Simulation summary

formula, symmetry, case, theory, specific surface energy [J/m²], experimental value
wurtzite GaN, P63mc, "(10-10) surface, ending in GaN over GaN", r²SCAN, 1.87, -
monoclinic thulium pentaphosphide(010) surface, "P21/m, no. 11", half a plane of TmP termination above P, r²SCAN, 0.98, -
cubic yttrium(III) oxide(111) surface, -, 3 O termination above 3 O and 3 O, r²SCAN, 1.07, "Y2O3 (cubic, Ia-3): mean surface energy = 1.66 J/m² (surface enthalpy)"
tetragonal BaRu2P2(001) surface, "I4/mmm, no. 139", half a plane of Ba termination above P, r²SCAN, 0.78, -
black elemental phosphorus(011) surface, "Cmce, no. 64", P termination above P, r2SCAN+rVV10, 0.46, -
LaSeF, P63/mmc, "(10-11) surface, ending in half a plane of Se over F", r²SCAN, 0.69, -
orthorhombic Y6PdTe2(101) surface, "Pnma, no. 62", "Y termination above half a plane of Y, Pd, Y, Te and Y", r2SCAN+rVV10, 1.08, -
trigonal erbium oxyselenide(0001) surface, "P-3m1, no. 164", O termination above Er, r²SCAN, 1.20, -
orthorhombic ScRhGa2(001) surface, "Cmcm, no. 63", Ga termination above ScRh, r²SCAN, 1.57, -
monoclinic Zn2Sn2As3P(001) surface, "C2, no. 5", half a plane of As termination above Zn, r2SCAN+rVV10, 0.87, -
monoclinic Ni3ZnB2(20-1) surface, "C2/m, no. 12", B termination above Ni, r²SCAN, 2.32, -
orthorhombic NbPt2(001) surface, "Immm, no. 71", Pt termination above Nb, r²SCAN, 2.39, -
orthorhombic BaP4Te2(101) surface, "Pnma, no. 62", half a plane of Te termination above Ba, r2SCAN+rVV10, 0.45, -
trigonal Sr3Te2S(10-12) surface, "P-3m1, no. 164", Sr3Te2S termination above Sr3Te2S, r2SCAN+rVV10, 0.45, -
cubic ZrRh3B(110) surface, "Pm-3m, no. 221", half a plane of Rh termination above ZrRhB, r²SCAN, 2.30, -
monoclinic Sr6Si2O(010) surface, "P21/c, no. 14", Sr termination above Sr and Si, r²SCAN, 0.46, -